Calculated properties

| Compound | Symmetry | System | Theory | Remark | Result |
|---|---|---|---|---|---|
| Sn3ZrS3Se5 | P3m1 | - | DFT (LDA) | doubtful: it includes the strain energy of another functional's geometry | E_form -0.65 eV atom⁻¹ |
| α-trisilicon tetranitride | - | uniaxial strain ∥ [0001]: -0.8% | DFT-PBEsol | - | E(ε) − E(0) 0.844 meV/atom; tension-positive uniaxial stress -3.099 GPa |
| pyrochlore yttrium zirconate | - | -1.6% (001) biaxial strain | r2SCAN+rVV10 | - | volume per atom 12.8 Å3/atom |
| ordered Hf0.25Zr0.25Ti0.5O2 | Cmm2 | - | MACE-MPA-0+D3(BJ) (machine-learned potential) | - | volume per atom 11.6 Å3/atom |
| ordered W0.5Mo0.5SSe | P3m1 | -0.5% (0001) biaxial strain | GLLB-SC | - | reciprocal of the direction-averaged inverse hole effective mass 0.802 m0 |
| ordered Hf0.25Ti0.75O2 | Pm | +2% (001) biaxial strain | DFT-PBEsol | - | electron effective mass 1.07 m0 |
| La2ScInO6 (lanthanum scandium indium oxide) | Fm-3m | - | SevenNet-l3i5 (machine-learned potential) | - | lowest ω_opt(Γ) (< 0 if imaginary) -272.6 cm^-1 |
| NaCl-type indium monoantimonide | - | - | DFT-PBEsol | - | electronic density of states near the Fermi level (within about 0.2 eV) 0.626 states/eV per atom; Fermi-surface average of v_F 10.06 10⁵ m/s |